First-principles data

CdCs3Cl5 (I4/mcm, No. 140)
functional: r2SCAN+rVV10
5p-projected electron count per Cs site in the occupied bands: 6.0
occupied Cs 5p band center relative to the valence band maximum: -6.35 eV
4d-projected electron count per Cd site in the occupied bands: 10
occupied Cd 4d band center relative to the valence band maximum: -7.11 eV
3p-projected electron count per Cl site in the occupied bands: 5.7
occupied Cl 3p band center relative to the valence band maximum: -1.34 eV

Ir2CoGa (Fm-3m)
functional: r²SCAN
5d-projected electron count per Ir site in the occupied bands: 8.1
DOS-weighted average of E − E_F over occupied Ir 5d states: -3.05 eV
3d-projected electron count per Co site in the occupied bands: 7.6
DOS-weighted average of E − E_F over occupied Co 3d states: -2.31 eV
4s-projected electron count per Ga site in the occupied bands: 1.2
DOS-weighted average of E − E_F over occupied Ga 4s states: -7.80 eV